Computed values

- Ru(0001) (clean surface), reaction [C2H3O2]* + Hf(NO3)4 → NO3* + [C2H3O2]Hf(NO3)3* at a full inhibitor layer of acetic acid (bound by AcOH → C2H3O2* + ½ H2; 7.6 per nm²), surface cell area 1.57 nm²: optB88-vdW//r²SCAN+rVV10 (remark: not checked against measurements; a product has no bond to the surface, and might desorb) reaction energy (from the separated reactants to the adsorbed products) -1.34 eV
- InGaZnO4 in a low-density amorphous state at 5.53 g/cm³, O atom (bonded to 1 In, 1 Ga and 1 Zn at 1.83 to 2.13 Å), melt-quench model no. 5, without defects: r²SCAN with semicore states (remark: such values missed their lab check; a learned potential made the glass) quadrupole coupling C_Q of ¹⁷O 5.13 MHz
- a-SiO2 with a surface OH coverage of 4.1 per nm², reaction [C4H7O2]* + Hf(NMe2)4 → NMe2* + [C4H7O2]Hf(NMe2)3 (Hf(NMe2)4 = tetrakis(dimethylamido)hafnium) at a full inhibitor layer of butanoic acid (bound by nPrCOOH + OH* → C4H7O2* + H2O; 3.4 per nm²), less one molecule per cell,, A = 1.45 nm², P = 10 Pa: transition-state theory on HSE06-D3(BJ)//r²SCAN+rVV10 (remark: not checked against measurements; a higher saddle may lie on the way; an unconfirmed saddle; one patch of a glass that a learned potential made; the by-product is still bonded; the slab has a lower form; with estimated vibrations) log10 of the net rate per site in s⁻¹, ignoring competing reactions (150 °C) -11.3, log10 of the net rate per site in s⁻¹, ignoring competing reactions (250 °C) -10.2, log10 of the net rate per site in s⁻¹, ignoring competing reactions (350 °C) -9.4
- a-HfO2 with a surface OH coverage of 6.7 per nm², reaction [C2H3O2]* + Hf(MeCp)2Me(OMe) → Me* + [C2H3O2]Hf(MeCp)2(OMe)* (Hf(MeCp)2Me(OMe) = methoxo(methyl)bis(methylcyclopentadienyl)hafnium) at a full inhibitor layer of acetic acid (bound by AcOH + OH* → C2H3O2* + H2O; 6.7 per nm²), A = 1.19 nm², P = 10 Pa: transition-state theory on optB88-vdW//r²SCAN+rVV10 (remark: not checked against measurements; one patch of a glass that a learned potential made; other bonds change too; the product can fall back, so it assumes a further step that takes 1 s; with estimated vibrations) log10 of the net rate per site in s⁻¹, ignoring competing reactions (150 °C) -25.5, log10 of the net rate per site in s⁻¹, ignoring competing reactions (250 °C) -23.9, log10 of the net rate per site in s⁻¹, ignoring competing reactions (350 °C) -22.8